## O-site Cl dopant in a-InGaZnO4, at an O site originally bonded to Zn at 1.96 Å, In at 2.03 Å, In at 2.08 Å
r²SCAN results
remark: a learned potential made the glass; not checked against measurements; one site in one model; the ion has left its site, so it's more like an interstitial near a neutral vacancy
transition level ε(−/+) measured down from the CBM: -0.29 eV